Computed values

Within DD-PBE0 on HSE06 geometries, O on N's site next to interstitial F in wurtzite GaN (space group P63mc) (charge +1, spin 1/2, about C1 symmetry, nucleus: Ga with 4 N at 1.94 Å, 1.94 Å from the atom with the most spin) (remark: this charge is never the stable one; the isotropic part lacks core polarization) is found to have a gallium-69 contact hyperfine constant of -77.8 MHz and a dipolar hyperfine coupling T(⁶⁹Ga) (A∥ = A_iso + 2T) of -1.78 MHz.